1. tetragonal Sr2Cu2O5 (P4/mmm, No. 123): PBEsol ρ_calc 5.80 g/cm^3, density of states at the Fermi level 0.63 per eV per atom
2. orthorhombic Tl2CdTe2 (Ibam, No. 72): r2SCAN+rVV10 ρ_calc 7.36 g/cm^3, cohesive energy per atom 2.57 eV per atom
3. CdAs2Te4 (R-3m): r2SCAN ρ_calc 6.28 g/cm^3, formation energy with respect to competing phases 72 meV per atom, cohesive energy per atom 2.36 eV per atom
4. monoclinic Co2F7 (Cm, No. 8): r2SCAN+U ρ_calc 3.23 g/cm^3